First-principles data

formula; system; method; remark; reaction energy from isolated reactants to isolated products [eV]
SiO2 on Si(110); Si dangling bond (backed by three Si, a centre of the Pb family) near the interface, 0.8 Å into the Si from interface 2, total charge 0, reaction: Si• + H2 → Si-H + H; LC-ωPBE; "one path at one site in one model; the same calculation in HSE06 missed its lab check"; 1.08
Si dangling bond back-bonded to two O atoms and one Si atom near the SiO2/Si0.75Ge0.25(110) interface (Si0.75Ge0.25 strained to Si); 1.4 Å into the amorphous SiO2 from interface 1, total charge 0, reaction: Si• + H2 → Si-H + H; r2SCAN+rVV10; "one path at one site in one model; the same calculation in HSE06 missed its lab check"; 0.83
silicon dangling bond with two Si neighbors and one O neighbor, near the interface of a HfO2/SiO2 bilayer on Si(001); 0.5 Å into the Si from interface 4, the lower (001) face of Si against SiO2, total charge 0, reaction: Si-H + HF → Si-F + H2; HSE; "one path at one site in one model; not checked against measurements"; -1.17